PET-OMat-S (machine-learned potential) run on Au3InSn3 (R-3) (remark: without LO-TO splitting) finished: highest optical phonon frequency at Γ = 138 cm-1
PBEsol run on LaWO4 (Cmmm) finished: atomic volume = 14.3 Å³/atom
r²SCAN run on Mg3Zr2TaZn3Sn3 (P-1), P-1 order with 44% unlike pairs finished: theoretical density = 7.193 g cm⁻³, average nearest-neighbor distance = 2.935 angstrom, a = 6.057 angstrom, b = 9.316 angstrom, unit-cell parameter c = 9.536 angstrom
GW (G₀W₀@HSE06) run on SiSn (I-4), +1.6% biaxial strain in the (001) plane, other dimensions held finished: calculated bandgap energy = 0.99 eV
r²SCAN run on Sc2Cu6Ge (C2/m), under uniaxial strain of +3% in the [100] direction finished: maximum distance from Sc to its first-shell neighbors = 3.420 angstrom, average strain perpendicular to the loading direction = -1.151 %
r²SCAN run on AgCuAl2S4 (I-42m), +1.5% biaxial strain in the (001) plane finished: directionally averaged hole effective mass (harmonic mean) = 0.705 m_0, strain energy = 2.446 meV per atom, mean in-plane stress (negative in compression) = 1.355 GPa
HSE06 run on Sr3In2O6 (I4/mmm) finished: E_form = -2.25 eV/atom
LDA run on SnCdTe2 (R3m) finished: directionally averaged hole effective mass (harmonic mean) = 0.328 m_0
PBEsol run on Sr2FeNbO6 (C2/m), +1.2% uniaxial strain along [010] (remark: not the ground state) finished: net magnetic moment μ = 0.49 μB/atom
r2SCAN+rVV10 run on cobalt diselenide (C2/m), at a pressure of 6 GPa finished: DOS near EF (about ±0.2 eV) = 0.265 states/eV per atom
DD-r2SCANH run on LaGaN2 (P3121), -3.6% [0001] uniaxial strain, lateral dimensions fixed finished: calculated bandgap energy = 4.25 eV
PBEsol run on Be8HfZr3 (Fmmm) finished: E_form = -0.16 eV/atom
r²SCAN run on YTeF (P63/mmc) finished: atomic volume = 24.5 Å³/atom
r2SCAN+rVV10 run on Ge2TeSe (P4/mmm), under uniaxial strain of +1% in the [110] direction finished: strain energy = 1.224 meV per atom, uniaxial stress σ (positive in tension) = 1.725 GPa
optB86b-vdW run on InAl4Sb2As3 (I-4m2) finished: electron effective mass = 0.08 m_0
HISS+SOC run on Pd6AuAg (P4/mmm) finished: atomic volume = 15.5 Å³/atom